We ran HSE06 on Sr3HfTi2O9 (P-3m1) (+3% biaxial strain in the (0001) plane) and found that its computed direct band gap is 3.742 eV.

We ran rev-vdW-DF2 on B₆N₅As (R32) and found that its computed direct band gap is 1.718 eV.

We ran PBEsol on Mg₂SnGeO₆ (R3) and found that its computed direct band gap is 2.739 eV.

We ran HSEsol on BiSb₃Se₄Te₂ (Pm) (-3% isotropic strain within the (001) plane) (remark: doubtful: the step to a band edge, which was taken from another method's bands, may not hold here) and found that its computed direct band gap is 0.570 eV.